[DFT (r2SCAN)] TlZnPO4 (P21, monoclinic): magnetic moment = 0.00 Bohr magnetons per atom
[DFT (r2SCAN)] PbW3O9 (P6/mmm, hexagonal): magnetic moment = 0.00 Bohr magnetons per atom
[DFT (PBE)] Gd7O3N5 (Cm): magnetic moment = 0.47 Bohr magnetons per atom
[DFT (r2SCAN)] Hf2MnFe3 (P63/mmc, hexagonal): magnetic moment = 1.20 Bohr magnetons per atom
[DFT (PBE)] Na2CO3 (P-1, triclinic): magnetic moment = 0.00 Bohr magnetons per atom
[DFT (r2SCAN)] NiMnO2 (R-3m, rhombohedral): magnetic moment = 0.00 Bohr magnetons per atom
[DFT (r2SCAN)] LiFe4S5 (P2/c): magnetic moment = 0.00 Bohr magnetons per atom
[DFT (r2SCAN)] FeCoP2 (Pmc21, orthorhombic): magnetic moment = 0.00 Bohr magnetons per atom
[DFT (r2SCAN)] ZrMn2Fe4Al6 (Immm, orthorhombic): magnetic moment = 0.99 Bohr magnetons per atom
[DFT (r2SCAN)] CrBN2 (R-3m, rhombohedral): magnetic moment = 0.00 Bohr magnetons per atom
[r2SCAN+rVV10] Rb2NaRuCl6 (P-3m1, trigonal) (remark: the magnetic order is undecided): magnetic moment = 0.00 Bohr magnetons per atom
[DFT (r2SCAN)] Na3InP2 (I-42d, tetragonal): magnetic moment = 0.00 Bohr magnetons per atom
[DFT (PBE)] YScAl2O6 (C2/c, monoclinic): magnetic moment = 0.00 Bohr magnetons per atom
[DFT (PBE)] YAu3 (P63/mmc, hexagonal): magnetic moment = 0.00 Bohr magnetons per atom
[DFT (r2SCAN)] Au2InBi (P-6m2, hexagonal): magnetic moment = 0.00 Bohr magnetons per atom
[r2SCAN+U] MnVF6 (P-1, triclinic): magnetic moment = 0.75 Bohr magnetons per atom
[r2SCAN+U] K3CrF6 (R-3, rhombohedral): magnetic moment = 0.30 Bohr magnetons per atom
[HSEsol] Na2PtS3 (C2/m, monoclinic): magnetic moment = 0.00 Bohr magnetons per atom
[r2SCAN+U] Pb2CoTeO6 (P21/c): magnetic moment = 0.00 Bohr magnetons per atom
[DFT (r2SCAN)] CaTi4O9 (P4, tetragonal): magnetic moment = 0.00 Bohr magnetons per atom
[DFT (r2SCAN)] ErRhGeH (Pnma) (remark: 4f moments left out): magnetic moment = 0.00 Bohr magnetons per atom
[r2SCAN+rVV10] PbMg2I6 (P-31m): magnetic moment = 0.00 Bohr magnetons per atom
[DFT (r2SCAN)] Y2Te3 (P42/nmc, tetragonal): magnetic moment = 0.00 Bohr magnetons per atom
[DFT (r2SCAN)] Ba2ZnSi3 (P6/mmm): magnetic moment = 0.00 Bohr magnetons per atom